Computed values

- VNbO4 in Pc: GGA-PBEsol min. NN distance for V 1.929 Å